Calculated properties

Crystal, Space group, Case, Functional, Remark, Result, lab value
Li₂C₂N₂SeS, "P1, #1", -, r²SCANh, -, computed bandgap 5.25 eV, -
NaGaTe2, P-4m2, +0.5% biaxial strain in the (001) plane, vdW-DF-C09, -, volume per atom 34.3 Å³/atom, -
SiGe5O12, Cm, at 1.5 GPa, HSE06, -, computed bandgap 5.55 eV, -
CsVBr6, F-43m, -, r2SCAN, -, volume per atom 37.5 Å³/atom, -
Au₃CuNi₂Pt₆Rh₄, "P1, #1", -, LDA, -, electronic density of states near the Fermi level (within about 0.4 eV) 1.369 states/eV per atom; spin polarisation in the vicinity of the Fermi level -4.06 %; highest spin moment of any atom 0.370 Bohr magnetons, -
CoIr₂Mo, "Amm2, #38", -, LDA, -, electronic density of states near the Fermi level (within about 0.2 eV) 0.836 states/eV per atom; spin polarisation in the vicinity of the Fermi level 2.88 %; highest spin moment of any atom 0.350 Bohr magnetons, -
In₄N₂PSb, "Cm, #8", -, MS0, -, electronic density of states near the Fermi level (within about 0.2 eV) 0.166 states/eV per atom, -
RhTa, "Pmma, #51", -, AM05, -, electronic density of states near the Fermi level (within about 0.4 eV) 0.824 states/eV per atom, -
FeCuCaGe₂, "I4̄m2, #119", +2.4% biaxial strain in the (001) plane, PBEsol+SOC, not the ground state, net magnetic moment μ 0.45 Bohr magnetons per atom, -
La₅P₄Sb, "R3̄m, #166", -, HSE06, -, computed bandgap 0.00 eV, -
AlB4N5, I-4, -, GFN1-xTB (tight binding), -, θ_D^el 1387 K, -
Xe, "Fmmm, #69", -, PBEsol+D3, -, computed bandgap 5.94 eV, "Xe (fcc, Fm-3m): band gap = 9.3 eV"
Sn₂Cu₂PtCoZr₂, "P4̄m2, #115", -, HSE06, -, bulk modulus B_0 156 GPa, -
ScNbRuIn, P4mm, -, WC, -, electronic density of states near the Fermi level (within about 0.2 eV) 0.819 states/eV per atom; mean magnitude of the group velocity on the Fermi surface 2.266 10⁵ m/s, -
RuMnBr₆, "C2/m, #12", -0.8% biaxial strain in the (010) plane, rev-vdW-DF2, -, volume per atom 25.9 Å³/atom, -
PdFeP, "P4/nmm, #129", -, PBEsol, doubtful: two programs disagree under PBEsol, spin polarisation in the vicinity of the Fermi level -29.85 %, -
NiCu7, I4/mmm, -, PBEsol, -, computed bandgap 0.00 eV, -
Cd₃BeTeS₃, "Amm2, #38", on the lattice of BeHg3TeS3, PBEsol0, -, photon energy at which the absorption coefficient reaches 10 μm⁻¹ 3.948 eV; 589 nm reflectivity 17.23 %; n at 589 nm 2.420; optical constant k at λ = 589 nm 0.000; n at 193 nm 2.629; optical constant k at λ = 193 nm 1.356, -
SnZn5Te6, P3m1, -, r2SCAN, -, average electron effective mass 0.69 m_0, -
Al₃Ni₂Nb, "P4/mmm, #123", -, rMS-RPBEl, -, volume per atom 13.5 Å³/atom, -
Ti₂Si₂O₇, "C2/m, #12", -, HSE06, -, net magnetic moment μ 0.18 Bohr magnetons per atom, -
Al₂NiCo, "P4/mmm, #123", -, PBEsol, -, volume per atom 11.5 Å³/atom, -
ZnSiO3, R3c, -, PBEsol, -, unit-cell edge length a 4.858 Å; c lattice constant 12.38 Å; mass per unit volume 5.569 g/cm^3; mean NN distance 1.823 Å, ZnSiO3 (amorphous): density = 3.86 g/cm³ (glass)
Y8CoAg2, C2/m, -, PBEsol, -, heat of formation -0.13 eV/atom, -
Si₅Ge₆C, "Pm, #6", at 1.5 GPa, rMS-RPBEl, -, electronic density of states near the Fermi level (within about 0.4 eV) 0.057 states/eV per atom, -
FeB, "P6̄m2, #187", -0.75% uniaxial strain along [1-100], LDA, -, computed bandgap 0.00 eV, "unstrained FeB (Pnma): band gap = 0 eV (a metal, no gap)"
Co5Si3, Cmmm, -, SevenNet-l3i5 (machine-learned potential), -, "modulus of rigidity (Hill average) 92.72 GPa; Hill Young's modulus E_H 243.8 GPa; Hill-averaged Poisson ratio 0.315; longitudinal wave speed c_L in a polycrystal 6.820 km s⁻¹; speed of sound (shear waves, polycrystal) 3.546 km s⁻¹; θ_D^el 536.7 K", -
Al₂Co₈TiW, "P3m1, #156", -, LDA, -, net magnetic moment μ 0.16 Bohr magnetons per atom, -
TaSiC₂, "P3m1, #156", +0.8% biaxial strain in the (0001) plane, PBEsol, -, volume per atom 12.3 Å³/atom, -
Bi2SbGaS6, R3m, -, SevenNet-l3i5+D3(BJ) (machine-learned potential), -, volume per atom 22.8 Å³/atom, -
MgCdY6In4, P4/mmm, -, PBEsol, -, volume per atom 25.5 Å³/atom, -
MoZrSi, "Pnma, #62", -, r2SCAN, -, heat of formation -0.77 eV/atom, -